Calculated properties

PBEsol+D3(BJ) predicts that Cs3RbBi4H4 in P1 (remark: doubtful: it includes the strain energy of another functional's geometry) has an energy of mixing ΔE_mix (reference states: CsBiH and RbBiH, both in space group C2/m) of 3.703 meV/atom.